First-principles data

| Compound | Space group | System | Functional | Remark | Result |
|---|---|---|---|---|---|
| Ag1 Au2 In2 | No. 59 | - | HSE06 | - | density of states within about 0.4 eV of the Fermi energy 0.300 states/eV per atom |
| Ag4 Co1 Cu3 | No. 156 | Pd replacing Ag (Pd_Ag) (next to 9 Ag and 3 Cu), 25% Pd doping | PBEsol | - | density of states within about 0.4 eV of the Fermi energy 0.566 states/eV per atom; spin polarization near the Fermi level -39.82 %; M_tot per cell 1.663 μ_B; highest spin moment of any atom 1.751 μ_B |
| In3 Mg1 Rh4 | No. 139 | neutral In-on-Mg antisite (In_Mg), supercell of 32 atoms | r2SCAN | - | density of states within about 0.4 eV of the Fermi energy 0.287 states/eV per atom |
| Ga1 Hf1 V1 | No. 74 | W replacing vanadium (W_V), site fraction 1/12 | WC | - | density of states within about 0.4 eV of the Fermi energy 0.917 states/eV per atom |
| Ta4Nb3VW4Mo4 | Amm2 | - | r2SCAN | - | density of states within about 0.4 eV of the Fermi energy 0.728 states/eV per atom; enthalpy of mixing ΔH_mix from the Cmmm end members TaNbWMo and TaVWMo 7.254 meV per atom |
| Al2 Y1 Zn2 | No. 139 | - | LDA | - | density of states within about 0.4 eV of the Fermi energy 0.284 states/eV per atom |
| Mg3Ga | Pmmn | Hg substituting for Ga, 1 in 8 | LDA | - | density of states within about 0.4 eV of the Fermi energy 0.364 states/eV per atom |
| N2 O1 Sn1 Ti4 | No. 187 | neutral N self-interstitial (N_i), supercell of 32 atoms | LDA | - | density of states within about 0.4 eV of the Fermi energy 0.488 states/eV per atom |
| Cu3 Ga2 Y1 | No. 65 | Ag replacing Cu (Ag_Cu) (8-fold site), site fraction 1/18 | r2SCAN | - | density of states within about 0.4 eV of the Fermi energy 0.350 states/eV per atom |
| Nb3Si2 | P4/mbm | Bi substituting for Si, 1 in 12 | r2SCAN-L | - | density of states within about 0.4 eV of the Fermi energy 0.593 states/eV per atom |
| Fe1 Mn2 Ni3 Pd2 | No. 10 | - | r2SCAN+rVV10 | not the ground state | density of states within about 0.4 eV of the Fermi energy 0.627 states/eV per atom; spin polarization near the Fermi level -55.55 %; highest spin moment of any atom 3.924 μ_B |
| Ni3 Sr2 | No. 64 | - | r2SCAN+rVV10 | - | density of states within about 0.4 eV of the Fermi energy 0.755 states/eV per atom |
| Ge1 Pd9 Zr2 | No. 123 | neutral Zr-on-Pd antisite (Zr_Pd) (site 4 of 4), supercell of 24 atoms | optPBE-vdW | - | density of states within about 0.4 eV of the Fermi energy 0.372 states/eV per atom |
| W16Ge4GaSi27 | I4mm | - | PBEsol | - | density of states within about 0.4 eV of the Fermi energy 0.175 states/eV per atom |
| Ge2 Nb1 Si1 Ti3 Zr2 | No. 38 | - | LDA | - | density of states within about 0.4 eV of the Fermi energy 0.534 states/eV per atom |
| Ge2 Hf1 Ta2 Zr1 | No. 107 | Nb replacing Ta (Nb_Ta), site fraction 1/10 | r2SCAN | - | density of states within about 0.4 eV of the Fermi energy 0.445 states/eV per atom |
| Mo1 Nb1 S4 | No. 59 | - | LDA | - | density of states within about 0.4 eV of the Fermi energy 0.538 states/eV per atom |
| CdSn7O8 | P4mm | Sb substituting for Sn (site 1 of 7), 1 in 14 | r2SCAN+D3(BJ) | - | density of states within about 0.4 eV of the Fermi energy 0.133 states/eV per atom |
| Ca5 Pb3 | No. 193 | Ag replacing Pb (Ag_Pb), site fraction 1/12 | PBEsol | - | density of states within about 0.4 eV of the Fermi energy 0.604 states/eV per atom |
| triclinic CuWO4 | No. 2 | Bi replacing Cu (Bi_Cu), site fraction 1/4 | PBEsol | not the ground state; doubtful: two programs disagree under PBEsol | density of states within about 0.4 eV of the Fermi energy 0.168 states/eV per atom; spin polarization near the Fermi level -76.54 %; M_tot per cell 2 μ_B |
| Ir3 Pt1 Si4 Y2 | No. 21 | - | LDA | - | density of states within about 0.4 eV of the Fermi energy 0.470 states/eV per atom |
| HfPd2Ag | P4/mmm | Ta substituting for Hf, 1 in 8 | r2SCAN | - | density of states within about 0.4 eV of the Fermi energy 0.384 states/eV per atom |
| Sn7SiGe8 | Cm | neutral Ge vacancy (site 8 of 8), 48-atom cell | LDA | doubtful: a label or description may not fit the structure that was computed | density of states within about 0.4 eV of the Fermi energy 0.169 states/eV per atom |
| Nb2TaMo2W4 | C2/m | - | PBEsol | - | density of states within about 0.4 eV of the Fermi energy 0.476 states/eV per atom; enthalpy of mixing ΔH_mix from the C2/m end members Nb2TaW6 and Nb2TaMo6 -0.371 meV per atom |
| Pd3 Pt3 Ti2 | No. 194 | neutral Pt vacancy (V_Pt), supercell of 48 atoms | BEEF-vdW | - | density of states within about 0.4 eV of the Fermi energy 0.443 states/eV per atom |
| Nb1 Pt1 | No. 123 | neutral interstitial H atom (H_i), supercell of 32 atoms | HISS | - | density of states within about 0.4 eV of the Fermi energy 0.377 states/eV per atom |
| C3 N2 Ti8 | No. 12 | Bi replacing Ti (Bi_Ti) (next to 3 C and 1 N), site fraction 1/16 | PBEsol | - | density of states within about 0.4 eV of the Fermi energy 0.527 states/eV per atom |
| Co3 Ge2 Sn1 | No. 191 | - | MS-PBEl | - | density of states within about 0.4 eV of the Fermi energy 0.384 states/eV per atom |
| Ca1 In1 Mg1 Sc1 | No. 216 | Cd replacing Mg (Cd_Mg), site fraction 1/8 | PBEsol | - | density of states within about 0.4 eV of the Fermi energy 0.674 states/eV per atom |
| Hf5Zr3N2 | C2/c | neutral O interstitial, 40-atom cell | r2SCAN | - | density of states within about 0.4 eV of the Fermi energy 0.799 states/eV per atom |
| Sr7Ag3 | P63mc | Au substituting for Ag, 1 in 12 | PBEsol | - | density of states within about 0.4 eV of the Fermi energy 0.856 states/eV per atom |
| RuIrNi2Al4 | R-3m | Cu substituting for Ir, 1 in 4 | r2SCAN+SOC | - | density of states within about 0.4 eV of the Fermi energy 0.431 states/eV per atom |